Computed values

We ran r2SCAN+rVV10 on one Ne atom in SiO2 (amorphous, low density) (bottleneck geometry for a single cell: centre to nearest atom of the empty glass 2.93 Å, shortest guest–glass separation Ne···O 2.95 Å) (remark: not checked against measurements; the glass is a bond-switching model; a lower path may be missing; the top is approximate, as no saddle converged) and found that its permeation activation energy EP (maximum along the most favorable pathway through the glass, measured from the free gas) is -0.07 eV, its percolation barrier for diffusion through the glass, measured from the deepest site is 0.04 eV and its zero-point energy (ZPE) correction to the energy barrier for permeation is 0.01 eV.